First-principles data

silicon(IV) selenide (SiSe₂) (Ibam), neutral antisite selenium on the silicon sublattice (Se_Si), in the selenium-rich limit, using a cell of 36 atoms by PBE+D3(BJ) -> energy of formation 1.48 eV
boron antimonide (BSb) (Fmm2) by r2SCAN (remark: doubtful: the cell's symmetry or starting geometry may have kept it from a lower structure) -> theoretical band gap Eg 0.00 eV
ordered Mo₀.₂₅W₀.₇₅ (Fm3̄m) by RPBE -> density of states N(E) averaged over approximately EF ± 0.4 eV 0.509 states/eV per atom
ordered PbS₀.₈Se₀.₂ (P1̄) by PBE -> V/N 27.7 Å3/atom